With DFT-r2SCAN, we obtain for an O atom (bonded to 2 In and 2 Zn; 2.91 Å from the defect) at an O vacancy holding one H (charge +1; as H on metal; the missing O was bonded to 4 Zn; nearest metals Zn at 1.9 Å, Zn at 1.9 Å, Zn at 1.9 Å, Zn at 2.2 Å and Ga at 3.4 Å) in amorphous multicomponent oxide with In, Ga and Zn cations in a mole ratio of 5:1:6 (remark: such values missed their lab check; a learned potential made the glass) a quadrupole coupling C_Q of ¹⁷O of -1.84 MHz and a field-gradient asymmetry η of 0.29.

Calculations on an O atom (bonded to 2 Ga and 1 Zn; to 1 In, 2 Ga and 1 Zn without the defect; 3.20 Å from the defect) at an O vacancy with one H 2.6 Å away (charge -1; as H on metal; the missing O was bonded to 2 In and 1 Zn; the metals nearest to the vacant site are In at 1.5 Å, In at 1.9 Å, Zn at 3.3 Å, Zn at 3.4 Å and Zn at 3.5 Å) in low-density a-InGaZnO4 (ρ = 5.53 g/cm³) with HSE06 on r2SCAN geometries (remark: such values missed their lab check; a learned potential made the glass; the structure isn't a minimum in HSE06; metals trap two of the electrons, and in HSE06 such forms are almost never as stable as charge +1) yield a quadrupole coupling C_Q of ¹⁷O of 3.76 MHz.

Calculations on an O atom (bonded to 2 In and 2 Zn; 3.12 Å from the defect) at interstitial H (charge +1; as a hydroxyl; nearest metals Zn at 2.4 Å, Zn at 2.5 Å, Zn at 2.5 Å, In at 2.6 Å and Zn at 2.6 Å) in In-Zn-O in the amorphous phase (In:Zn at. ratio 1:2) with LAK on r2SCAN geometries (remark: such values missed their lab check; a learned potential made the glass) yield a quadrupole coupling C_Q of ¹⁷O of 1.60 MHz.

With DFT-r2SCAN, we obtain for an O atom (bonded to 2 In and 1 Ga; 3.32 Å from the defect) at interstitial H (charge -1; as H on metal; nearest metals In at 1.9 Å, In at 2.1 Å, Ga at 2.8 Å, In at 3.0 Å and Ga at 3.0 Å) in amorphous multicomponent oxide with In, Ga and Zn cations in a mole ratio of 1:4:1 (remark: such values missed their lab check; a learned potential made the glass; usually not the lowest form at this charge) a quadrupole coupling C_Q of ¹⁷O of 5.77 MHz and a field-gradient asymmetry η of 0.26.

With LAK on r2SCAN geometries, we obtain for an O atom (bonded to 1 In, 1 Ga and 2 Zn; 3.15 Å from the defect) at interstitial H (charge -1; as H on metal; nearest metals Zn at 1.8 Å, Zn at 1.8 Å, Zn at 2.5 Å, Zn at 2.7 Å and In at 3.0 Å) in amorphous multicomponent oxide with In, Ga and Zn cations in a mole ratio of 1:1:2 (remark: such values missed their lab check; a learned potential made the glass; usually not the lowest form at this charge) a quadrupole coupling C_Q of ¹⁷O of 1.55 MHz.

With HSE06 on r2SCAN geometries, we obtain for an O atom (bonded to 2 Ga and 1 Zn; 2.71 Å from the defect) at an O vacancy holding one H (charge +1; as H on metal; the missing O was bonded to 3 Ga; nearest metals Ga at 1.6 Å, Ga at 1.9 Å, Ga at 2.3 Å, Ga at 3.2 Å and Ga at 3.6 Å) in Ga-Zn-O in the amorphous phase (Ga:Zn at. ratio 5:1) (remark: such values missed their lab check; a learned potential made the glass; includes a lasting rearrangement of the glass) a quadrupole coupling C_Q of ¹⁷O of 6.24 MHz.

With DFT-r2SCAN, we obtain for an O atom (bonded to 2 Ga and 1 Zn; 3.12 Å from the defect) at an O vacancy (charge 0; the missing O was bonded to 2 Ga and 1 Zn; nearest metals Ga at 1.2 Å, Ga at 1.5 Å, Zn at 2.7 Å, Ga at 3.5 Å and Zn at 3.6 Å) in Ga-Zn-O in the amorphous phase (Ga:Zn at. ratio 2:1) (remark: such values missed their lab check; a learned potential made the glass; includes a lasting rearrangement of the glass) a quadrupole coupling C_Q of ¹⁷O of 6.90 MHz and a field-gradient asymmetry η of 0.27.

With LAK on r2SCAN geometries, we obtain for an O atom (bonded to 1 In and 2 Ga; 2.57 Å from the defect) at an O vacancy holding one H (charge -1; as H on metal; the missing O was bonded to 2 In and 2 Ga; nearest metals Ga at 1.9 Å, In at 2.1 Å, In at 2.2 Å, Ga at 2.3 Å and Ga at 3.6 Å) in In-Ga-O in the amorphous phase (In:Ga at. ratio 1:1) (remark: such values missed their lab check; a learned potential made the glass; metals trap two of the electrons, and in HSE06 such forms are almost never as stable as charge +1) a quadrupole coupling C_Q of ¹⁷O of 5.88 MHz.

Calculations on an O atom (bonded to 3 In and 1 Ga at 2.03 to 2.21 Å) in In-Ga-O in the amorphous phase (In:Ga at. ratio 3:1) (pristine structure from quench run 8) with LAK on r2SCAN geometries (remark: such values missed their lab check; a learned potential made the glass) yield a quadrupole coupling C_Q of ¹⁷O of 2.24 MHz.

With LAK on r2SCAN geometries, we obtain for an O atom (bonded to 1 In and 3 Zn; 3.38 Å from the defect) at an O vacancy holding one H (charge +1; as H on metal; the missing O was bonded to 1 In, 1 Ga and 2 Zn; nearest metals Zn at 1.8 Å, Zn at 1.9 Å, In at 2.2 Å, Ga at 2.3 Å and Zn at 3.4 Å) in amorphous In-Ga-Zn oxide (In:Ga:Zn = 2:1:3) (remark: such values missed their lab check; a learned potential made the glass) a quadrupole coupling C_Q of ¹⁷O of 2.43 MHz.

Calculations on an O atom (bonded to 1 In and 2 Ga; 3.99 Å from the defect) at interstitial H (charge -1; as a hydroxyl; nearest metals Ga at 2.6 Å, Ga at 2.7 Å, Ga at 2.8 Å, Ga at 2.9 Å and Ga at 3.0 Å) in In-Ga-O in the amorphous phase (In:Ga at. ratio 1:5) with LAK on r2SCAN geometries (remark: such values missed their lab check; a learned potential made the glass; metals trap two of the electrons, and in HSE06 such forms are almost never as stable as charge +1; includes a lasting rearrangement of the glass) yield a quadrupole coupling C_Q of ¹⁷O of 4.75 MHz.

Calculations on an O atom (bonded to 2 Ga and 1 Zn; 2.88 Å from the defect) at interstitial H (charge -1; as H on metal; nearest metals In at 1.8 Å, Zn at 1.9 Å, Ga at 2.3 Å, In at 2.6 Å and In at 3.5 Å) in amorphous In-Ga-Zn oxide (In:Ga:Zn = 2:3:1) with HSE06 on r2SCAN geometries (remark: such values missed their lab check; a learned potential made the glass; usually not the lowest form at this charge; includes a lasting rearrangement of the glass) yield a quadrupole coupling C_Q of ¹⁷O of 5.64 MHz.

Calculations on an O atom (bonded to 1 In and 2 Ga; 1.86 Å from the defect) at an O vacancy holding two H (charge +2; as one H on metal and a hydroxyl; the missing O was bonded to 2 Ga; nearest metals Ga at 1.8 Å, Ga at 2.0 Å, Ga at 2.7 Å, In at 3.3 Å and In at 3.5 Å) in amorphous In-Ga oxide (In:Ga = 1:2) with HSE06 on r2SCAN geometries (remark: such values missed their lab check; a learned potential made the glass) yield a quadrupole coupling C_Q of ¹⁷O of 4.37 MHz.

Calculations on an O atom (bonded to 1 Ga and 2 Zn; 2.65 Å from the defect) at interstitial H (charge +1; as a hydroxyl; nearest metals Ga at 2.4 Å, Ga at 2.4 Å, Zn at 2.5 Å, Zn at 2.6 Å and Zn at 2.9 Å) in amorphous Ga-Zn oxide (Ga:Zn = 1:1) with LAK on r2SCAN geometries (remark: such values missed their lab check; a learned potential made the glass) yield a quadrupole coupling C_Q of ¹⁷O of 5.71 MHz.

With DFT-r2SCAN, we obtain for an O atom (bonded to 2 Ga and 2 Zn; 3.00 Å from the defect) at an O vacancy holding one H (charge -1; as H on metal; the missing O was bonded to 1 In, 1 Ga and 2 Zn; nearest metals Zn at 1.9 Å, Zn at 2.0 Å, Ga at 2.0 Å, In at 2.2 Å and Zn at 2.8 Å) in amorphous multicomponent oxide with In, Ga and Zn cations in a mole ratio of 1:3:6 (remark: such values missed their lab check; a learned potential made the glass; it may ionize in a larger cell; metals trap two of the electrons, and in HSE06 such forms are almost never as stable as charge +1) a quadrupole coupling C_Q of ¹⁷O of 3.79 MHz and a field-gradient asymmetry η of 0.46.

With HSE06 on r2SCAN geometries, we obtain for an O atom (bonded to 3 Ga; 2.66 Å from the defect) at an O vacancy holding one H (charge +1; as H on metal; the missing O was bonded to 3 Ga; nearest metals Ga at 1.8 Å, Ga at 2.2 Å, Ga at 2.3 Å, Ga at 3.1 Å and Ga at 3.6 Å) in am-Ga2O3 (remark: such values missed their lab check; a learned potential made the glass) a quadrupole coupling C_Q of ¹⁷O of 6.37 MHz.

Calculations on an O atom (bonded to 3 In at 2.07 to 2.13 Å) in amorphous multicomponent oxide with In, Ga and Zn cations in a mole ratio of 4:1:1 (pristine structure from quench run 6) with r2SCAN with semicore states (remark: such values missed their lab check; a learned potential made the glass) yield a quadrupole coupling C_Q of ¹⁷O of 4.93 MHz.

Calculations on an O atom (bonded to 3 In and 1 Ga; 2.96 Å from the defect) at an O vacancy (charge 0; the missing O was bonded to 2 In and 1 Ga; nearest metals In at 1.7 Å, Ga at 1.9 Å, In at 2.4 Å, In at 3.4 Å and In at 3.4 Å) in In-Ga-O in the amorphous phase (In:Ga at. ratio 2:1) with DFT-r2SCAN (remark: such values missed their lab check; a learned potential made the glass; it may ionize in a larger cell) yield a quadrupole coupling C_Q of ¹⁷O of 2.33 MHz and a field-gradient asymmetry η of 0.33.

With LAK on r2SCAN geometries, we obtain for an O atom (bonded to 1 In, 2 Ga and 2 Zn; to 1 In, 2 Ga and 1 Zn without the defect; 3.44 Å from the defect) at an O vacancy with one H 3.3 Å away (charge -1; as H on metal; the missing O was bonded to 3 In and 1 Zn; the metals nearest to the vacant site are In at 1.7 Å, In at 2.1 Å, In at 2.5 Å, In at 2.7 Å and Zn at 3.7 Å) in amorphous multicomponent oxide with In, Ga and Zn cations in a mole ratio of 3:1:2 (remark: such values missed their lab check; a learned potential made the glass; it may ionize in a larger cell; metals trap two of the electrons, and in HSE06 such forms are almost never as stable as charge +1) a quadrupole coupling C_Q of ¹⁷O of 3.06 MHz.

With DFT-r2SCAN, we obtain for an O atom (bonded to 2 Ga and 2 Zn; 3.64 Å from the defect) at an O vacancy (charge 0; the missing O was bonded to 1 Ga and 3 Zn; nearest metals Ga at 1.4 Å, Zn at 1.6 Å, Zn at 2.2 Å, Zn at 2.3 Å and Zn at 3.2 Å) in amorphous Ga-Zn oxide (Ga:Zn = 1:2) (remark: such values missed their lab check; a learned potential made the glass) a quadrupole coupling C_Q of ¹⁷O of 1.80 MHz and a field-gradient asymmetry η of 0.34.

With LAK on r2SCAN geometries, we obtain for an O atom (bonded to 3 In and 1 Zn at 2.07 to 2.22 Å) in amorphous multicomponent oxide with In, Ga and Zn cations in a mole ratio of 3:1:1 (pristine structure from quench run 5) (remark: such values missed their lab check; a learned potential made the glass) a quadrupole coupling C_Q of ¹⁷O of 0.85 MHz.

With DFT-r2SCAN, we obtain for an O atom (bonded to 1 In, 1 Ga and 1 Zn; 3.08 Å from the defect) at interstitial H (charge -1; as H on metal; nearest metals Zn at 1.8 Å, In at 1.9 Å, Ga at 2.6 Å, Ga at 3.0 Å and In at 3.0 Å) in amorphous In-Ga-Zn oxide (In:Ga:Zn = 3:2:1) (remark: such values missed their lab check; a learned potential made the glass; usually not the lowest form at this charge) a quadrupole coupling C_Q of ¹⁷O of -3.37 MHz and a field-gradient asymmetry η of 0.69.

With LAK on r2SCAN geometries, we obtain for an O atom (bonded to 3 In; 2.56 Å from the defect) at an O vacancy holding two H (charge +2; as one H on metal and a hydroxyl; the missing O was bonded to 4 In; nearest metals In at 1.9 Å, In at 2.0 Å, In at 2.4 Å, In at 2.6 Å and In at 3.3 Å) in amorphous In-Zn oxide (In:Zn = 2:1) (remark: such values missed their lab check; a learned potential made the glass; includes a lasting rearrangement of the glass) a quadrupole coupling C_Q of ¹⁷O of 4.07 MHz.

Calculations on an O atom (bonded to 4 In; 3.03 Å from the defect) at an O vacancy (charge +2; the missing O was bonded to 4 In; nearest metals In at 2.4 Å, In at 2.4 Å, In at 2.5 Å, In at 2.6 Å and Zn at 3.7 Å) in In-Zn-O in the amorphous phase (In:Zn at. ratio 5:1) with DFT-r2SCAN (remark: such values missed their lab check; a learned potential made the glass) yield a quadrupole coupling C_Q of ¹⁷O of 3.24 MHz and a field-gradient asymmetry η of 0.68.

With DFT-r2SCAN, we obtain for an O atom (bonded to 2 In and 1 Ga; 3.86 Å from the defect) at interstitial H (charge +1; as a hydroxyl; nearest metals In at 2.6 Å, In at 2.6 Å, Zn at 2.7 Å, In at 2.8 Å and In at 3.3 Å) in amorphous multicomponent oxide with In, Ga and Zn cations in a mole ratio of 10:1:1 (remark: such values missed their lab check; a learned potential made the glass) a quadrupole coupling C_Q of ¹⁷O of 4.82 MHz and a field-gradient asymmetry η of 0.40.

Calculations on an O atom (bonded to 4 Zn; 3.00 Å from the defect) at an O vacancy holding two H (charge 0; as two H on metals; the missing O was bonded to 4 Zn; nearest metals Zn at 1.6 Å, Zn at 2.1 Å, Zn at 2.1 Å, Zn at 2.7 Å and Zn at 3.5 Å) in Ga-Zn-O in the amorphous phase (Ga:Zn at. ratio 1:5) with LAK on r2SCAN geometries (remark: such values missed their lab check; a learned potential made the glass; includes a lasting rearrangement of the glass) yield a quadrupole coupling C_Q of ¹⁷O of -2.33 MHz.

Calculations on an O atom (bonded to 2 In, 1 Ga and 1 Zn at 1.94 to 2.30 Å) in amorphous multicomponent oxide with In, Ga and Zn cations in a mole ratio of 1:2:1 (pristine structure from quench run 8) with LAK on r2SCAN geometries (remark: such values missed their lab check; a learned potential made the glass) yield a quadrupole coupling C_Q of ¹⁷O of -1.65 MHz.

Calculations on an O atom (bonded to 2 In, 1 Ga and 1 Zn; 3.30 Å from the defect) at two interstitial H from a split H2 (charge 0; as one H on metal and a hydroxyl; the metals nearest to either H are In at 1.7 Å, Zn at 2.5 Å, Ga at 2.6 Å, In at 2.6 Å and Ga at 3.0 Å) in amorphous multicomponent oxide with In, Ga and Zn cations in a mole ratio of 2:1:1 with HSE06 on r2SCAN geometries (remark: such values missed their lab check; a learned potential made the glass; the structure isn't a minimum in HSE06) yield a quadrupole coupling C_Q of ¹⁷O of -1.09 MHz.

Calculations on an O atom (bonded to 3 In and 1 Zn; to 2 In and 2 Zn without the defect; 3.26 Å from the defect) at an O vacancy holding two H (charge +2; as one H on metal and a hydroxyl; the missing O was bonded to 3 In and 1 Zn; nearest metals Zn at 1.7 Å, In at 2.0 Å, In at 2.6 Å, In at 3.0 Å and In at 3.6 Å) in In-Zn-O in the amorphous phase (In:Zn at. ratio 1:3) with DFT-r2SCAN (remark: such values missed their lab check; a learned potential made the glass; the sign means little, as η is near 1) yield a quadrupole coupling C_Q of ¹⁷O of 3.21 MHz and a field-gradient asymmetry η of 0.91.